First-principles data

r2SCAN+rVV10 run on molybdenum diselenide (P63/mmc), cleavage along the (0001) plane, 2H polytype, cut between atomic planes 3.24 Å apart, with Se outermost on both sides finished: unrelaxed E_sep (opening δ = 1.05 Å) = 0.146 J m⁻², unrelaxed E_sep (opening δ = 1.4 Å) = 0.194 J m⁻², unrelaxed E_sep (opening δ = 1.9 Å) = 0.245 J m⁻², unrelaxed E_sep (opening δ = 2.6 Å) = 0.291 J m⁻², unrelaxed E_sep (opening δ = 3.6 Å) = 0.326 J m⁻², unrelaxed W_sep at large separation = 0.373 J m⁻²
rev-vdW-DF2 run on loss of one H atom from adsorbed CH2CNH to the Co/Si-terminated CoSi2(110) surface, leaving CH2CN* and H* finished: transition-state N–H bond length for the bond being broken = 1.57 angstrom, ν‡ (magnitude of the imaginary frequency, fixed slab) = 1065 1/cm, Q_ads^TS (Bader, net) = -1.60 e, ZPE(TS) − ZPE(reactant state) = -0.22 eV
DD-r2SCAN run on monoclinic ZrO2 (P21/c), N on O's site, on the O site with 3 Zr neighbours at a mean 2.09 Å, net spin 1 μB at charge +2 and 0 μB at charge +1, in a metastable form at charge +1 (remark: it has rearranged away from the named sites; one charge is never the lowest (negative U); such values missed their lab check) finished: emission linewidth at 0 K for electron capture by the +2 charge state = 0.45 eV
PBEsol (partly with r2SCAN force constants) + T-matrix and Boltzmann transport run on 3C-silicon carbide (F-43m), vanadium atom occupying a C lattice site, charge +1, 2 unpaired electrons, V relaxed off the site, like an interstitial beside a vacancy, no free-carrier scattering (remark: the same calculation in r2SCAN missed its lab check on dopants that give free carriers; the defect's scattering is probably a little low; leaves out scattering by the defect's spin or reorientation; may not be converged in the phonon mesh; rough, as it's largely extrapolated to long waves; sensitive to a small gap between the defect's levels) finished: κ_lat(300 K) at a defect concentration of 1×10²¹ cm⁻³ = 48.6 W/(m·K)
DFT-HSE06 run on Ga on Si's site near the interface of SiO2 on the polar faces of Al0.25Ga0.75N, 2.3 Å into the amorphous SiO2 from interface 1, the metal face, (0001), of Al0.25Ga0.75N against SiO2, at a site bonded to 4 O (remark: one site in one model; involves a charge at which the stack's own anions bond to each other; not converged with the cell's size; this method missed its lab check; includes rebonding) finished: configuration coordinate displacement ΔQ for the +1/-1 transition = 13.7 amu^½ Å
HSE06 on r2SCAN geometries run on Zn2SnO4 (P4122) with Mo on 12.5% of the Sn sites (1.5×10²¹ cm⁻³), periodic array of neutral dopants, at the undoped r2SCAN lattice, no spin-orbit coupling (remark: not checked against measurements) finished: Mo contribution to the conduction band minimum = 1.1 %, conduction band edge spin splitting (minority minus majority) = 0.016 eV
LAK on r2SCAN geometries run on amorphous mixed oxide of indium, gallium and zinc in the atomic proportions 10:1:1, O atom (bonded to 4 In; 3.20 Å from the defect) at interstitial H (charge -1; as H on metal; nearest metals In at 1.8 Å, Zn at 2.2 Å, In at 2.8 Å, In at 3.2 Å and In at 3.2 Å) (remark: such values missed their lab check; a learned potential made the glass; usually not the lowest form at this charge; includes a lasting rearrangement of the glass) finished: ¹⁷O NMR quadrupolar coupling parameter C_Q = 1.19 MHz
r2SCAN ΔSCF on HSE06 geometries run on amorphous InGa3Zn2O8 capped with amorphous Al2O3, O atom (bonded to 2 Al at 1.73 to 1.75 Å with an angle of 98°; 1.6 Å from the defect's centre; 2.7 Å into the amorphous Al2O3 from the interface) at an O vacancy (charge +2; 1.2 Å into the amorphous Al2O3 from the interface) in a stack (remark: atoms' shifts narrowly missed their lab check; one small model of the interface; includes a wider rearrangement of the stack; atoms move off their sites) finished: O 1s BE shift vs. the same atom without the defect = 0.69 eV
ωB97M-V//ωB97X-D3(BJ) run on gas-phase dissociation Sc(NEtMe)2(OH)⁺ (rearranged) → Sc(NEtMe)(OH) + NEtMe⁺ (rearranged) (remark: not checked against measurements) finished: fragmentation energy at 0 K = 2.08 eV
ωB97M-V/SMD//B3LYP-D4 run on oxidation of the Si-C linkage of Si(OH)2F-CH2SiH3 (a SiC or SiCO cluster model) by H2SO5 in aqueous solution, 3 further explicit waters, etchant at 1 mol/L, its parts already together, multistep oxidation (remark: this method missed its lab check; probably too high, as this functional overestimates saddles with a long O-O bond) finished: free energy of activation ΔG_act (25 °C, max. rise from reactants or any prior minimum) = 141.0 kJ mol⁻¹, log10 of the Eyring rate constant per bond (s⁻¹) at 25 °C and 1 M preassociated etchant = -11.9
r2SCAN+rVV10 run on amorphous SiO2 with 4.1 OH/nm², band of the symmetric C-H stretch of CH3 bonded to C (2 modes per cell) at the reacting site after the step O-H* + SiMe3(NEt2) → O-SiMe2(NEt2)* + CH4, 1.5 nm² cell (remark: one small patch, and a learned potential made the glass; the product may have lower forms) finished: average length of the bonds undergoing the stretching vibration = 1.093 angstrom, longitudinal Cartesian force constant between the bonded atoms = 29.9 eV/Å²
LAK on r2SCAN geometries run on amorphous ternary oxide containing indium and zinc in a mole ratio of 5 to 1, O atom (bonded to 3 In; 3.35 Å from the defect) at interstitial H (charge +1; as a hydroxyl; nearest metals Zn at 2.4 Å, In at 2.6 Å, In at 2.7 Å, In at 3.0 Å and In at 3.1 Å) (remark: such values missed their lab check; a learned potential made the glass) finished: ¹⁷O NMR quadrupolar coupling parameter C_Q = 5.51 MHz
RPBE ΔSCF on r2SCAN+rVV10 geometries run on bare Ni(111) surface, C atom (in C6H5CoO; bonded to O and Co, and to 3 Ni of the surface) of the adsorbed product of the step CoCp(CO)2 → Co(C5H5)(CO)* + CO*, coverage 1.20 per nm² (remark: not checked against measurements; the product may have lower forms) finished: C 1s binding energy shift vs. C bound to O and Co in gaseous CpCo(CO)2 (adsorbate-free surface's work function added) = -2.44 eV
HSE06 on r2SCAN+rVV10 geometries run on planar layered-hexagonal ZnS, constrained flat, stress-free (remark: not checked against measurements) finished: energy relative to the wurtzite-type (B4) structure = 335.1 meV per formula unit
rev-vdW-DF2 run on the reaction SiH3CH3* → SiH2CH3* + H* on Ni/Si-terminated NiSi(111) precovered with 1.9 (EtCp) per nm², 1.54 nm² cell (remark: this method missed its lab check on clean surfaces' barriers; any barrier to entering the layer is left out; no saddle was found on the path) finished: E_max(proposed path) − E(gas-phase reactant) = -0.33 eV
HSE06 on r2SCAN geometries run on amorphous Ga2O3, H atom (of a hydroxyl; nearest O at 0.982 and 1.86 Å; its O has Ga at 1.88 Å (which has 4 O), Ga at 1.96 Å (5 O)) at interstitial H (charge +1; as a hydroxyl; nearest metals Ga at 2.5 Å, Ga at 2.5 Å, Ga at 2.7 Å, Ga at 2.9 Å and Ga at 3.1 Å) (remark: such values missed their lab check, which had only other elements; a learned potential made the glass) finished: nuclear quadrupole coupling constant C_Q of ²H = 0.239 MHz, quadrupolar asymmetry parameter ηQ = 0.12
r2SCAN+rVV10 run on α-Al2O3(0001) bearing 15.3 bridging OH per nm² (hydroxylated), reaction O-SiH2(NEt2)* + H2O → O-SiH2(OH)* + HNEt2 (co-reactant's ligand exchange; following O-H* + SiH2(NEt2)2 → O-SiH2(NEt2)* + HNEt2; the grafted Si is bonded to one O of the surface), 1.37 nm² cell (remark: not checked against measurements) finished: adsorption energy prior to reaction (negative values indicate binding) = -0.70 eV, reaction energy with reactants and products at infinite separation = -0.36 eV, E_rxn at the preferred site among those considered (non-interacting reactants to non-interacting products) = -0.42 eV, energy of the adsorbed products relative to the separated reactants, prior to desorption = -0.99 eV, desorption energy of the gas-phase product = 0.64 eV
PBEsol on r2SCAN geometries run on (100)-oriented Si slab with a 2×1 reconstruction and every dimer atom singly terminated by Br, one impact of a neutral 25 eV Kr atom, incident along the normal, on a line that passes 0.93 Å from Br 2.1 Å above the top and 0.70 Å from Si at the top, slab at 0 K, at the moment of the greatest force on the projectile (remark: not checked against measurements; one trajectory, not a mean) finished: P.E. w.r.t. the resting slab and a non-interacting projectile = 9.97 eV
LC-ωPBE-D3(BJ)/SMD//B3LYP-D4 run on the aqueous cleavage of the Si-N bond of Si(OH)3-NHSi(OH)3 (a cluster model of silicon nitride) by HF2⁻ with NH4⁺, 3 further explicit waters, etchant at 1 mol/L, its parts already together, associative path (remark: this method missed its lab check) finished: free energy of the product complex with respect to the isolated reactants at 25 °C = -31.5 kJ mol⁻¹
DFT-HSE06 run on Si vacancy with added 2 H near the interface of SiO2 on the polar faces of 4H-SiC, 0.7 Å into the 4H-SiC from interface 1, the Si face, (0001), of 4H-SiC against SiO2 (remark: one site in one model; the defect moves or rebonds away from this site; includes a wider rearrangement of the stack; not checked against measurements) finished: reaction energy ΔE for passivation with H2 molecules as the atom reservoir (ΔE < 0 if exothermic, EF at midgap in 4H-SiC) = -2.27 eV
r2SCAN+rVV10 run on fluorinated ZnO(10-10) (wurtzite) with F at 11.9 per nm², F atom (in F5Mo; bonded to Mo, and to Zn of the surface; F-Mo 1.98 Å, F-surface Zn 2.13 Å) of reacted MoF6 (split into F5MoO (with O from the slab, on Zn) and F (on Zn)), coverage 0.75 per nm² (remark: the surface is metastable, as it has a lower form; other products may be lower) finished: vertical offset Δz from the highest non-H atom of the pre-adsorption surface = -0.6 angstrom
RPBE on rescaled r2SCAN geometries run on one argon atom introduced into the amorphous Ti37Al27C36 structure, in one cell, at the highest saddle of the easiest endless path, with nearby atoms Al 2.55, Al 2.60, Al 2.65, Al 2.85, Al 3.07, Al 3.11, Al 3.22, Ti 3.45, Ti 3.56 Å away, without zero-point energy (remark: not checked against measurements; for H in metallic glasses such barriers are mostly above the measured ones; a learned potential made the glass) finished: Q_perm per atom, from Ar gas = 6.69 eV
HSE06 (relaxed in HSE06) run on interstitial H in amorphous Sn-Zn oxide (Sn:Zn = 1:1) (remark: a learned potential made the glass; the activation energy is too high, to judge by measurements on In-Ga-Zn oxides) finished: sample-to-sample standard deviation of the long-range migration barrier out of the deepest site, charge state +1 = 0.12 eV
optB88-vdW//rev-vdW-DF2 run on splitting of surface-bound AlCl3 into surface-bound AlCl2 and Cl on the Al/Sc-terminated (111) face of Al3Sc already carrying 5.2 adsorbed iodine atoms per square nanometer, 1.16 nm² cell (remark: the same calculation in rev-vdW-DF2 missed its lab check on clean surfaces' barriers; the saddle has no imaginary mode on a rigid slab; the layer rearranges into a higher form than its reference, and a lower one may exist; it binds differently on the clean surface) finished: ΔETS relative to the clean surface (gas-phase reference for both) = 1.07 eV
DFT-PBEsol run on Si0.5Ge0.5(100), with OH on each dimer's Si and H on its Ge, on alternate sides of the row, band of the Si-O stretch of OH bonded to Si (mixed with the bend of OH bonded to Si; motion of the slab's own bonds; the higher in wavenumber of 2 such; 3 modes per cell), 1.2 nm² cell (remark: one random arrangement of the alloy) finished: average length of the bonds undergoing the stretching vibration = 1.670 angstrom
DFT-r2SCAN run on amorphous In-Zn oxide (In:Zn = 1:3), Zn atom (bonded to 4 O; 2.79 Å from the defect) at an O vacancy with one H 3.2 Å away (charge -1; as H on metal; the missing O was bonded to 4 Zn; the metals nearest to the vacant site are Zn at 1.5 Å, Zn at 1.6 Å, Zn at 2.0 Å, Zn at 2.7 Å and Zn at 3.2 Å) (remark: not checked against measurements; a learned potential made the glass; it may ionize in a larger cell; metals trap two of the electrons, and in HSE06 such forms are almost never as stable as charge +1; without the cell's charged background, about 0.2 eV higher per unit of positive charge; with the core hole its sign may differ) finished: ΔEB(Zn 1s, initial state) with respect to the pristine-film Zn average = 0.23 eV, initial-state chemical shift of the Zn 1s XPS binding energy from the same atom's defect-free value = -0.10 eV
DFT-r2SCAN run on amorphous mixed oxide of indium, gallium and zinc in the atomic proportions 5:1:3, In atom (with a share of the trapped electrons; neighbours O at 2.16, 2.24, 2.28, 2.31 and 2.34 Å; nearest metal In at 3.15 Å; 1.87 Å from the defect) at an O vacancy (charge 0; the missing O was bonded to 4 In; nearest metals In at 1.8 Å, In at 1.9 Å, In at 1.9 Å, In at 3.6 Å and In at 3.7 Å) (remark: such values missed their lab check, which had only other elements; a learned potential made the glass) finished: ¹¹⁵In C_Q = 119 MHz, quadrupolar asymmetry parameter ηQ = 0.64
r2SCAN+rVV10 run on am-HfO2 with 6.7 F per nm² of surface, ligand transfer F* + GeCl4 → Cl* + GeFCl3, which hands Cl to a top Hf atom (originally bonded to 5 F and 1 O), 1.19 nm² cell (remark: one patch of a glass that a learned potential made; the surface is metastable, as it has a lower form) finished: zero-point energy correction to the activation barrier, relative to the adsorbed state = 0.00 eV, ΔZPE of the transition state relative to the separated reactants = 0.02 eV, ZPE contribution to the adsorption energy of the unreacted adsorbed state = 0.02 eV, difference in zero-point vibrational energy between the separated products and the separated reactants = 0.00 eV
ωB97M-V/SMD//B3LYP-D4 run on HBr attack on an In(OH)2(H2O)-NH2 cluster representing InN with In–N bond rupture in aqueous medium, 3 further explicit waters, etchant at 1 mol/L, its parts already together, a path on which the metal first binds the new group (remark: this method missed its lab check; the metal has fewer neighbors than in many solids, so may react far more easily than its film; the metal may hold too few waters; ωB97M-V's barriers on metals are below measured ones) finished: free energy of activation ΔG_act (25 °C, max. rise from reactants or any prior minimum) = 46.8 kJ mol⁻¹, log10 of the Eyring rate constant per bond (s⁻¹) at 25 °C and 1 M preassociated etchant = 4.6
DFT (LDA) run on polar orthorhombic (Pca21) Hf0.5Zr0.5O2 with Ce on 6.25% of the cation sites, clamped to the polar phase's (001) plane at +3% biaxial strain, in its own lowest orientation, one quasi-random Hf15Zr15Ce2O64 cell (remark: not checked against measurements) finished: energy relative to the polar orthorhombic Pca2_1 film = -18.8 meV per formula unit
B3LYP-D4/C-PCM run on first intermediate in the aqueous cleavage of the Sn-O bond of Sn(CH3)2(OH)-OSn(OH)2CH3 (a cluster model of a tin-oxo resist) by HF, 3 further explicit waters, etchant at 1 mol/L, a path on which the metal first binds the new group; at this point: with the bond whole and a new group other than water on the metal finished: interatomic distance r(Sn-O) for the bond to the departing group = 2.018 angstrom, Sn–F bond distance (new bond) = 2.103 angstrom, bond angle between the newly attached and departing groups = 90 deg
LAK on r2SCAN geometries run on amorphous In-Ga-Zn oxide (In:Ga:Zn = 1:1:4), nearest metal to an H on metal at an O vacancy holding two H (charge 0) (remark: such values missed their lab check; a learned potential made the glass; some sites include a lasting rearrangement of the glass) finished: highest gallium-71 quadrupolar coupling magnitude C_Q across 4 sites where the atom is gallium = 18.4 MHz, standard deviation (1σ) of the magnitude of the ⁷¹Ga quadrupolar coupling constant C_Q over 4 sites where that atom is Ga = 5.7 MHz